formula; space group; method; result
Ru3PdIn4; Im-3m; r2SCAN+rVV10; "density 11.00 g/cm³; energy above competing phases 86 meV/atom; cohesive energy 4.57 eV/atom; states at Fermi level 0.72 per eV per atom"
AgCuF5; P-1, #2; r2SCAN meta-GGA; "density 4.79 g/cm³; cohesive energy 3.12 eV/atom"
Li3BC2; C2/m, #12; r2SCAN meta-GGA; "density 1.61 g/cm³; energy above competing phases 66 meV/atom; cohesive energy 4.55 eV/atom; states at Fermi level 0.13 per eV per atom"
Cu3Au3Nb2Se8; R3m, #160; r2SCAN meta-GGA; "density 6.59 g/cm³; energy above competing phases 36 meV/atom; cohesive energy 3.93 eV/atom"
BePdO3; R-3c, #167; r2SCAN meta-GGA; "density 5.92 g/cm³; energy above competing phases 137 meV/atom; cohesive energy 4.61 eV/atom"
Ir2ZnSn2; P-4c2, #116; r2SCAN meta-GGA; "density 12.70 g/cm³; energy above competing phases 99 meV/atom; cohesive energy 4.60 eV/atom; states at Fermi level 0.128 per eV per atom"
Cu3Si; P63/mmc, #194; r2SCAN meta-GGA; "density 7.82 g/cm³; energy above competing phases 23 meV/atom; cohesive energy 4.14 eV/atom; states at Fermi level 0.25 per eV per atom"
Nb2MoBe2C4; R-3m; r2SCAN meta-GGA; "density 6.68 g/cm³; energy above competing phases 111 meV/atom; cohesive energy 6.59 eV/atom; states at Fermi level 0.29 per eV per atom"
Zn5Be4Fe3Si6O24; P1; r2SCAN+U; "density 3.83 g/cm³; energy above competing phases 22 meV/atom"
LuNiSi; Pnma, #62; r2SCAN meta-GGA; "density 9.11 g/cm³; energy above competing phases -36 meV/atom; cohesive energy 5.42 eV/atom; states at Fermi level 0.46 per eV per atom"
InSn5Sb6; P3m1, #156; r2SCAN+rVV10; "density 6.83 g/cm³; energy above competing phases 25 meV/atom; cohesive energy 3.08 eV/atom; states at Fermi level 0.26 per eV per atom"
LiHg2; P6222; r2SCAN meta-GGA; "density 10.80 g/cm³; cohesive energy 1.09 eV/atom; states at Fermi level 0.266 per eV per atom"